LuAlNb2O8 (Cm)
functional: HSE06
computed band gap: 4.76 eV